Calculated properties

Task: estimate the DFT-PBE result for Cs2CuVTe4 in Fddd.
Answer: formation energy from the elements -0.64 eV atom⁻¹

Q: What does DFT-r2SCAN give for BaFeN2 in Cmce?
A: The formation energy from the elements is -0.58 eV atom⁻¹.

Q: What does DFT-PBEsol give for NdZn2 in Imma?
A: The formation energy from the elements is -0.36 eV atom⁻¹.

Q: What does r2SCAN+U give for YCrO4 (yttrium chromate(V)) in I41/a?
A: The formation energy from the elements is -2.78 eV atom⁻¹.